DFT results

| Compound | Symmetry | Method | Result |
|---|---|---|---|
| GaRu3Nb2 | Cmmm | r²SCAN | partial DOS of Nb 4d states at EF per eV and Nb atom 0.83; partial DOS of Ru 4d states at EF per eV and Ru atom 0.63; partial DOS of Ga 4s states at EF per eV and Ga atom 0.043; partial DOS of Ga 4p states at EF per eV and Ga atom 0.050 |
| Pd2LaGe3 | I4/mmm | r²SCAN | partial DOS of La 5d states at EF per eV and La atom 0.74; partial DOS of La 4f states at EF per eV and La atom 0.10; partial DOS of Pd 4d states at EF per eV and Pd atom 0.28; partial DOS of Ge 4s states at EF per eV and Ge atom 0.043; partial DOS of Ge 4p states at EF per eV and Ge atom 0.37 |
| Au3Ni4YO12 | Im-3 | r2SCAN+U | partial DOS of Y 4d states at EF per eV and Y atom 0.015; partial DOS of Ni 3d states at EF per eV and Ni atom 0.21; partial DOS of Au 5d states at EF per eV and Au atom 0.087; partial DOS of O 2p states at EF per eV and O atom 0.18 |
| GaMg2 | Cmcm | r²SCAN | partial DOS of Ga 4s states at EF per eV and Ga atom 0.080; partial DOS of Ga 4p states at EF per eV and Ga atom 0.46 |
| InAuSc2 | Fm-3m | r²SCAN | partial DOS of Sc 3d states at EF per eV and Sc atom 0.83; partial DOS of Au 5d states at EF per eV and Au atom 0.12; partial DOS of In 5s states at EF per eV and In atom 0.012; partial DOS of In 5p states at EF per eV and In atom 0.19 |
| HoNiGe2 | Cmcm | r²SCAN | partial DOS of Ho 5d states at EF per eV and Ho atom 0.44; partial DOS of Ni 3d states at EF per eV and Ni atom 0.44; partial DOS of Ge 4s states at EF per eV and Ge atom 0.055; partial DOS of Ge 4p states at EF per eV and Ge atom 0.21 |
| CuHf4Si | P4/mcc | r²SCAN | partial DOS of Hf 5d states at EF per eV and Hf atom 1.29; partial DOS of Cu 3d states at EF per eV and Cu atom 0.15; partial DOS of Si 3p states at EF per eV and Si atom 0.17 |
| Mo6Co6C | Fd-3m | r²SCAN | partial DOS of Mo 4d states at EF per eV and Mo atom 0.59; partial DOS of Co 3d states at EF per eV and Co atom 0.82; partial DOS of C 2p states at EF per eV and C atom 0.071 |